Simulation summary

According to HSE06 on r2SCAN+rVV10 geometries, monolayer GaSe on a polar monolayer of CuBiP2Se6 (√3×√3 on 1×1 cells, rotated by 30°, the polar layer strained to fit, the polar layer's dipole away from GaSe, which lies on its side without the Cu) (remark: not checked against measurements) has a valence band maximum relative to the vacuum above (at 0.36 of the way from Γ to M in the supercell's folded zone) of -6.155 eV, a share of the valence band maximum on layer 1 from the bottom of 34 %, a share of the valence band maximum on layer 2 from the bottom of 66 %, a conduction band minimum relative to the vacuum above (at Γ in the supercell's folded zone) of -3.995 eV, a share of the conduction band minimum on layer 1 from the bottom of 97 % and a share of the conduction band minimum on layer 2 from the bottom of 3 %. At the optB86b-vdW level, AlSe/PtSe2 bilayer with AlSe in the GaSe structure on top, parallel, AbC AbbA stacking (sites lettered from the bottom, anions in capitals, strained to a common lattice) (remark: not checked against measurements) shows a valence band maximum relative to the vacuum above of -5.392 eV and a conduction band minimum relative to the vacuum above of -4.211 eV. At the r2SCAN+rVV10 level, CdI2-type bilayer ZnI2, parallel layers, stacking AbC AbC (sites lettered from the bottom, anions in capitals) (remark: not checked against measurements) shows a valence band maximum relative to the vacuum above (at 0.22 of the way from Γ to M) of -6.340 eV, a share of the valence band maximum on layer 1 from the bottom of 50 %, a share of the valence band maximum on layer 2 from the bottom of 50 %, a conduction band minimum relative to the vacuum above (at M) of -3.997 eV, a share of the conduction band minimum on layer 1 from the bottom of 50 % and a share of the conduction band minimum on layer 2 from the bottom of 50 %. At the HSE06 on r2SCAN+rVV10 geometries level, an AbbA CbbC In2SeTe homobilayer of GaSe-type layers, sequence Te-In-In-Se / Se-In-In-Te from the bottom up (sites lettered from the bottom, anions in capitals) (remark: not checked against measurements) shows a valence band maximum relative to the vacuum above (at 0.12 of the way from Γ to K) of -5.636 eV, a share of the valence band maximum on layer 1 from the bottom of 50 %, a share of the valence band maximum on layer 2 from the bottom of 50 %, a conduction band minimum relative to the vacuum above (at Γ) of -4.150 eV, a share of the conduction band minimum on layer 1 from the bottom of 50 % and a share of the conduction band minimum on layer 2 from the bottom of 50 %. At the HSE06 on r2SCAN+rVV10 geometries level, a bilayer of GaSe-type GaInS2 (S-In-Ga-S from the bottom) on PtSe2 in AbC BccB stacking (sites lettered from the bottom, anions in capitals, strained to a common lattice) (remark: not checked against measurements) shows a valence band maximum relative to the vacuum above (at Γ) of -5.674 eV, a share of the valence band maximum on layer 1 from the bottom of 100 %, a share of the valence band maximum on layer 2 from the bottom of 0.00 %, a conduction band minimum relative to the vacuum above (at 0.44 of the way from Γ to M) of -3.719 eV, a share of the conduction band minimum on layer 1 from the bottom of 95 % and a share of the conduction band minimum on layer 2 from the bottom of 5 %. At the optB86b-vdW level, an antiparallel bilayer of MoGe2N4 in AbBcBbA CbBaBbC stacking (sites lettered from the bottom, anions in capitals) (remark: not checked against measurements) shows a valence band maximum relative to the vacuum above of -5.640 eV and a conduction band minimum relative to the vacuum above of -4.697 eV. At the LDA level, a bilayer of α-In2Se3-type In2S3 (fourfold side down) on α-In2Se3-type In2S3 (fourfold side up) in AcBbA BcCaB stacking (at +4% biaxial strain, sites lettered from the bottom, anions in capitals) (remark: not checked against measurements) shows a valence band maximum relative to the vacuum above of -7.187 eV and a conduction band minimum relative to the vacuum above of -6.508 eV. According to rev-vdW-DF2 with spin-orbit coupling, a bilayer of GaSe-type GaInS2 (S-Ga-In-S from the bottom) on SnSe2 in AbC BccB stacking (sites lettered from the bottom, anions in capitals, strained to a common lattice) (remark: not checked against measurements) has a valence band maximum relative to the vacuum above (at Γ) of -6.180 eV, a share of the valence band maximum on layer 1 from the bottom of 100 %, a share of the valence band maximum on layer 2 from the bottom of 0.00 %, a conduction band minimum relative to the vacuum above (at M) of -5.638 eV, a share of the conduction band minimum on layer 1 from the bottom of 96 % and a share of the conduction band minimum on layer 2 from the bottom of 4 %. At the r²SCAN level, an SnS-type monolayer of SnGeSe2 (Ge and Se above, Sn and Se below) (relaxed from a polar start) (remark: not checked against measurements) shows a valence band maximum relative to the vacuum above of -5.190 eV and a conduction band minimum relative to the vacuum above of -3.736 eV. According to rev-vdW-DF2 with spin-orbit coupling, a bilayer of GaSe-type GaInSe2 (Se-In-Ga-Se from the bottom) on SnSe2 in AbC AccA stacking (sites lettered from the bottom, anions in capitals, strained to a common lattice) (remark: not checked against measurements) has a valence band maximum relative to the vacuum above (at 0.25 of the way from Γ to K) of -5.769 eV, a share of the valence band maximum on layer 1 from the bottom of 31 %, a share of the valence band maximum on layer 2 from the bottom of 69 %, a conduction band minimum relative to the vacuum above (at M) of -5.171 eV, a share of the conduction band minimum on layer 1 from the bottom of 95 % and a share of the conduction band minimum on layer 2 from the bottom of 5 %. At the r2SCAN+rVV10 level, a 6-layer stack of WS2 in AbA BcB CaC BcB CaC BcB stacking (sites lettered from the bottom, anions in capitals) (remark: not checked against measurements) shows a valence band maximum relative to the vacuum above (at Γ) of -5.278 eV, a share of the valence band maximum on layer 1 from the bottom of 2 %, a share of the valence band maximum on layer 2 from the bottom of 14 %, a share of the valence band maximum on layer 3 from the bottom of 31 %, a share of the valence band maximum on layer 4 from the bottom of 30 % and a share of the valence band maximum on layer 5 from the bottom of 20 %. According to HSE06 on r2SCAN+rVV10 geometries, a bilayer of H-MoSeTe (Se-Mo-Te from the bottom) in AbA BaB stacking (sites lettered from the bottom, anions in capitals) (remark: not checked against measurements) has a valence band maximum relative to the vacuum above (at K) of -4.396 eV, a share of the valence band maximum on layer 1 from the bottom of 99 %, a share of the valence band maximum on layer 2 from the bottom of 1 %, a conduction band minimum relative to the vacuum above (at K) of -3.369 eV, a share of the conduction band minimum on layer 1 from the bottom of 0.00 % and a share of the conduction band minimum on layer 2 from the bottom of 100 %. At the LDA level, a bilayer of GaSe-type Ga2SSe (S-Ga-Ga-Se from the bottom) in AbbA BaaB stacking (sites lettered from the bottom, anions in capitals) (remark: not checked against measurements) shows a valence band maximum relative to the vacuum above of -5.639 eV and a conduction band minimum relative to the vacuum above of -3.939 eV. According to rev-vdW-DF2 with spin-orbit coupling, a bilayer of MoSiGeN4 (N-Si-N-Mo-N-Ge-N from the bottom) on WSi2N4 in AbBcBbA CbBaBbC stacking (sites lettered from the bottom, anions in capitals, strained to a common lattice) (remark: not checked against measurements) has a valence band maximum relative to the vacuum above (at Γ) of -5.860 eV, a share of the valence band maximum on layer 1 from the bottom of 96 %, a share of the valence band maximum on layer 2 from the bottom of 4 %, a conduction band minimum relative to the vacuum above (at K) of -4.526 eV, a share of the conduction band minimum on layer 1 from the bottom of 0.00 % and a share of the conduction band minimum on layer 2 from the bottom of 100 %. At the HSE06 on r2SCAN+rVV10 geometries level, a bilayer van der Waals heterostructure of MgBr2 on SnSe2 with parallel AbC AbC stacking (sites lettered from the bottom, anions in capitals, strained to a common lattice) (remark: not checked against measurements) shows a valence band maximum relative to the vacuum above (at 0.25 of the way from Γ to M) of -6.446 eV, a share of the valence band maximum on layer 1 from the bottom of 100 %, a share of the valence band maximum on layer 2 from the bottom of 0.00 %, a conduction band minimum relative to the vacuum above (at M) of -4.959 eV, a share of the conduction band minimum on layer 1 from the bottom of 99 % and a share of the conduction band minimum on layer 2 from the bottom of 1 %. According to LDA, a bilayer of ZrSSe (Se-Zr-S from the bottom) on PtSe2 in AbC BaC stacking (sites lettered from the bottom, anions in capitals, strained to a common lattice) (remark: not checked against measurements) has a valence band maximum relative to the vacuum above of -5.647 eV and a conduction band minimum relative to the vacuum above of -5.407 eV. According to optB86b-vdW, AbbA BcA stacking of ZrSSe (S-Zr-Se, bottom to top) on GaSe (sites lettered from the bottom, anions in capitals, strained to a common lattice) (remark: not checked against measurements) has a valence band maximum relative to the vacuum above of -5.996 eV and a conduction band minimum relative to the vacuum above of -5.331 eV. According to r2SCAN+rVV10, a bilayer of BiTeI (I-Bi-Te from the bottom) on BiTeI (Te-Bi-I from the bottom) in AbC AbC stacking (sites lettered from the bottom, anions in capitals) (remark: not checked against measurements) has a valence band maximum relative to the vacuum above (at 0.24 of the way from Γ to K) of -5.782 eV, a share of the valence band maximum on layer 1 from the bottom of 50 %, a share of the valence band maximum on layer 2 from the bottom of 50 %, a conduction band minimum relative to the vacuum above (at Γ) of -4.046 eV, a share of the conduction band minimum on layer 1 from the bottom of 50 % and a share of the conduction band minimum on layer 2 from the bottom of 50 %. According to r2SCAN+rVV10, single-layer In2Te3 with an α-In2Se3-type structure (relaxed from a polar start, fourfold metal below and sixfold above) (remark: not checked against measurements) has a valence band maximum relative to the vacuum above (at 0.29 of the way from Γ to M) of -5.798 eV and a conduction band minimum relative to the vacuum above (at M) of -4.786 eV. According to rev-vdW-DF2 with spin-orbit coupling, the AbC AcB structure of the antiparallel (AP) bilayer with MgBr2 above HfSe2 (sites lettered from the bottom, anions in capitals, strained to a common lattice) (remark: not checked against measurements) has a valence band maximum relative to the vacuum above (at Γ) of -5.440 eV, a share of the valence band maximum on layer 1 from the bottom of 100 %, a share of the valence band maximum on layer 2 from the bottom of 0.00 %, a conduction band minimum relative to the vacuum above (at M) of -5.012 eV, a share of the conduction band minimum on layer 1 from the bottom of 100 % and a share of the conduction band minimum on layer 2 from the bottom of 0.00 %. At the r2SCAN+rVV10 level, the SnS-type PbTe monolayer (relaxed from a polar start) (remark: not checked against measurements; it has no polar well) shows a valence band maximum relative to the vacuum above (at 0.83 of the way from Γ to X) of -4.673 eV and a conduction band minimum relative to the vacuum above (at 0.89 of the way from Γ to X) of -3.158 eV. At the r2SCAN+rVV10 level, monolayer ZrSe2 on a polar monolayer of α-In2Se3-type Al2Se3 (1×1 on 1×1 cells, the polar layer strained to fit, the polar layer's dipole towards ZrSe2, which lies on its fourfold side) (remark: not checked against measurements; rough, as the gap is nearly or fully closed) shows a valence band maximum relative to the vacuum above (at 0.25 of the way from Γ to M) of -5.189 eV, a share of the valence band maximum on layer 1 from the bottom of 100 %, a share of the valence band maximum on layer 2 from the bottom of 0.00 %, a conduction band minimum relative to the vacuum above (at M) of -5.177 eV, a share of the conduction band minimum on layer 1 from the bottom of 1 % and a share of the conduction band minimum on layer 2 from the bottom of 99 %. At the HSE06 on r2SCAN+rVV10 geometries level, an α-In2Se3-type In2S2Se monolayer ordered S-In-S-In-Se upward (the polar form is the one with its fourfold metal below, in the reversed form with its fourfold metal above, on the polar form's lattice) (remark: not checked against measurements) shows a valence band maximum relative to the vacuum above (at 0.33 of the way from Γ to M) of -6.007 eV and a conduction band minimum relative to the vacuum above (at Γ) of -3.680 eV. According to rev-vdW-DF2, a bilayer of BiTeBr (Te-Bi-Br from the bottom) in AbC BcA stacking (sites lettered from the bottom, anions in capitals) (remark: not checked against measurements) has a valence band maximum relative to the vacuum above of -6.680 eV and a conduction band minimum relative to the vacuum above of -5.698 eV.